A free-standing 2D crystal of molybdenum(IV) sulfide (MoS2) (+2.4% equibiaxial in-plane strain) was studied in PBEsol, where its electron effective mass equals 0.40 m₀.
Within PBEsol, delafossite InCuO2 [R-3m] (at 1.5 GPa) is found to have an electron effective mass of 0.49 m₀.
orthorhombic W2MoO9 [Cmmm] (+2.25% shear deformation between [100] and [010]) was studied in mBJ (remark: doubtful), where its electron effective mass equals 0.34 m₀.
monoclinic indium pyrosilicate (In2Si2O7) [C2/m] was studied in PBE, where its electron effective mass equals 0.35 m₀.
Within PBEsol, monoclinic Ag2ZnC4N4S4 [C2/c] is found to have an electron effective mass of 1.22 m₀.
Within PBE, tetragonal ordered Ba0.5Ca0.5HfO3 [P4/mmm] (in the BaSrHf2O6 lattice) is found to have an electron effective mass of 0.48 m₀.
Within LDA (VWN), orthorhombic MgMnF4 [Cmmm] is found to have an electron effective mass of 0.51 m₀.
SnSi2O6 [C222] was studied in PBE, where its electron effective mass equals 0.63 m₀.
cubic Na3BiSe3 [P213] was studied in LDA, where its electron effective mass equals 0.87 m₀.
Within PBE+D3(BJ), trigonal ordered W0.5Mo0.5S0.5Se1.5 [P3m1] is found to have an electron effective mass of 0.53 m₀.
orthorhombic ordered Ba0.5Sr0.5Zr0.5Ti0.5O3 [Pmmm] (P = 6 GPa) was studied in PBE, where its electron effective mass equals 0.60 m₀.
monoclinic ordered Sc0.375Ga0.25Al0.375N [Cm] was studied in r2SCAN, where its electron effective mass equals 0.70 m₀.
15R-carborundum (+2.25% shear deformation between [0001] and [11-20]) was studied in PBEsol, where its electron effective mass equals 0.35 m₀. Experiment gives unstrained SiC (15R, R3m) an electron mass of 1 m_e.
Within GLLB-SC, monoclinic Cd5MgS6 [Cm] is found to have an electron effective mass of 0.20 m₀.
MgCdW2O8 [P2] (+3.6% uniaxial strain along [001]) was studied in PBEsol, where its electron effective mass equals 3.12 m₀.
Within rev-vdW-DF2, monoclinic SnCdO2 [Cm] (in the SnGeO2 lattice) is found to have an electron effective mass of 0.81 m₀.